We ran r2SCAN meta-GGA on a regular Ge-O bond near the interface of HfO2 on Ge(001) (0.0 Å into the Ge from interface 1, the upper (001) face of Ge against HfO2, total charge 0, reaction: Ge-O + H2 → Ge-H + H-O) (remark: one path at one site in one model; the bonds that change differ from those named; an end point may not be fully relaxed; not checked against measurements) and found that its forward energy barrier is 1.76 eV, its back-reaction barrier, Eb,rev is 1.59 eV and its reaction energy ΔEr (EFS − EIS) is 0.17 eV.
When regular La-O bond near the a-La2O3/a-HfO2 interface (0.9 Å into the amorphous HfO2 from interface 1, total charge 0, reaction: La-O + H2 → La-H + H-O) is calculated with r2SCAN meta-GGA (remark: one path at one site in one model; the H2 is bound to the site; not checked against measurements), the forward energy barrier is 0.45 eV, the back-reaction barrier, Eb,rev is 0.29 eV and the reaction energy ΔEr (EFS − EIS) is 0.16 eV.
We ran RPBE on a Ge dangling bond (backed by three Ge) near the interface of GeO2 on Ge(111) (0.9 Å into the Ge from interface 2, total charge 0, reaction: Ge• + H2 → Ge-H + H) (remark: one path at one site in one model; the released atom ends up bonded, not free; not checked against measurements) and found that its forward energy barrier is 1.59 eV, its back-reaction barrier, Eb,rev is 0.86 eV and its reaction energy ΔEr (EFS − EIS) is 0.73 eV.
When an N dangling bond (backed by three Ga) near the interface of Si3N4 on the polar faces of Al0.25Ga0.75N (0.9 Å into the Al0.25Ga0.75N from interface 2, the N face, (000-1), of Al0.25Ga0.75N against Si3N4, total charge 0, reaction: N-H → bare N + H on a nearby anion) is calculated with r2SCAN meta-GGA (remark: one path at one site in one model; not checked against measurements), the forward energy barrier is 0.42 eV, the back-reaction barrier, Eb,rev is 0.31 eV and the reaction energy ΔEr (EFS − EIS) is 0.11 eV.
When a threefold-coordinated Ga atom with one dangling bond and three N neighbours, near the interface between Al2SiO5 and GaN(0001) (0.9 Å into the GaN from interface 1, the Ga face, (0001), of GaN against Al2SiO5, total charge 0, reaction: among the atoms of Ga• + H2, a step that breaks H-H and forms Ga-H) is calculated with RPBE (remark: one path at one site in one model; a more direct path may be much lower; not checked against measurements), the forward energy barrier is 0.67 eV.
When a regular Si-O bond near the interface of amorphous Al2O3 on amorphous SiO2 (0.4 Å into the amorphous Al2O3 from interface 1, total charge 0, reaction: among the atoms of Si-O + a free H atom, a step that breaks Al-O, Al-O and Al-O and forms Al-O and O-H) is calculated with RPBE (remark: one path at one site in one model; a more direct path may be much lower; not checked against measurements), the forward energy barrier is 1.27 eV and the back-reaction barrier, Eb,rev is 0.44 eV.
When V_S near the a-HfO2/1L-MoS2 interface (1.5 Å into the monolayer MoS2 from interface 2, total charge +1, reaction: H in the S vacancy → the vacancy + H on a nearby anion) is calculated with HSE06+D3(BJ) (remark: one path at one site in one model; not checked against measurements), the forward energy barrier is 1.71 eV.
When an As dangling bond on an As–As pair whose other back-bonds go to two Ga, near the Al2O3/As-terminated GaAs(001) interface (1.6 Å into the GaAs from interface 2, the lower As-terminated (001) face of GaAs against Al2O3, total charge 0, reaction: As-H + H2O → As-OH + H2) is calculated with r2SCAN+rVV10 (remark: one path at one site in one model; a route with other bond changes is lower; an end point may not be fully relaxed; more than one step, with one saddle converged; the path dips below its start; a lower spin state wasn't relaxed; not checked against measurements), the forward energy barrier is 2.44 eV.